Calculations on a regular Al-O bond near the interface of Al2O3 on In-terminated InAs(001) (2.4 Å into the amorphous Al2O3 from interface 1, the upper cation-terminated (001) face of InAs against Al2O3, total charge 0, reaction: among the atoms of Al-O + H2, a step that breaks O-Al, O-Al, Al-O, Al-O, Al-O, Al-O and H-H and forms In-H, Al-O, Al-O, O-Al and O-H) with RPBE (remark: one path at one site in one model; not checked against measurements) yield an energy change of the reaction (products minus reactants) of 0.10 eV.
With r2SCAN+rVV10, we obtain for a Si DB with three O nearest neighbours near the Si(001)/SiO2 interface (model #3) (3.6 Å into the amorphous SiO2 from interface 2, total charge 0, reaction: Si-H + NH3 → Si-NH2 + H2) (remark: one path at one site in one model; the reactants have a lower arrangement; the products have a lower arrangement; not checked against measurements) an energy change of the reaction (products minus reactants) of -0.30 eV.
With r2SCAN+rVV10, we obtain for trivalent Si (one dangling bond, neighbors Ge, O and Si) near the interface between SiO2 and (001)-oriented Si0.5Ge0.5 epitaxially strained to Si (0.7 Å into the Si0.5Ge0.5 from interface 2, total charge 0, reaction: Si-H + H′2 → Si-H′ + HH′) (remark: one path at one site in one model; the reactants have a lower arrangement; the products have a lower arrangement; the same calculation in HSE06 missed its lab check) an energy change of the reaction (products minus reactants) of 0.20 eV.
Calculations on a normal As–As bond in the vicinity of the GaAs(001)/Al2O3 interface (GaAs with As termination) (1.0 Å into the GaAs from interface 1, the upper As-terminated (001) face of GaAs against Al2O3, total charge +1, reaction: among the atoms of As-H-As, a step that breaks As-As and As-H and forms As-As and As-H) with r2SCAN meta-GGA (remark: one path at one site in one model; not checked against measurements) yield an energy change of the reaction (products minus reactants) of -0.28 eV.
With HSE06 hybrid DFT, we obtain for a threefold-coordinated Si atom (C_3≡Si•) near the interface of SiO2 on polar 4H-SiC faces (0.8 Å into the 4H-SiC from interface 1, the Si face, (0001), of 4H-SiC against SiO2, total charge 0, reaction: Si• + H2S → Si-SH + H) (remark: one path at one site in one model; not checked against measurements) an energy change of the reaction (products minus reactants) of 1.59 eV.
Calculations on an As dangling bond (backed by one Al, one Ga and one In) near the interface of Al2O3 on As-terminated In0.5Ga0.5As(001) (1.0 Å into the In0.5Ga0.5As from interface 2, the lower As-terminated (001) face of In0.5Ga0.5As against Al2O3, total charge 0, reaction: As• + H2S → As-SH + H) with r2SCAN+rVV10 (remark: one path at one site in one model; the released atom ends up bonded, not free; an end point may not be fully relaxed; the path dips below its start; the path dips below its end; not checked against measurements) yield an energy change of the reaction (products minus reactants) of 0.02 eV.
Calculations on an intact Si–N bond near the interface between Si3N4 and Si(001) (1.7 Å into the amorphous Si3N4 from interface 2, total charge 0, reaction: among the atoms of Si-N + H2, a step that breaks H-H and forms Si-H and N-H) with r2SCAN meta-GGA (remark: one path at one site in one model; not checked against measurements) yield an energy change of the reaction (products minus reactants) of 1.29 eV.
Calculations on a Si dangling bond (backed by three C) near the interface of Al2O3 on 4H-SiC(0001) (0.8 Å into the 4H-SiC from interface 1, the Si face, (0001), of 4H-SiC against Al2O3, total charge 0, reaction: Si• + NH3 → Si-NH2 + H) with HSE06 hybrid DFT (remark: one path at one site in one model; an end point may not be fully relaxed; the path dips below its start; not checked against measurements) yield an energy change of the reaction (products minus reactants) of -0.44 eV.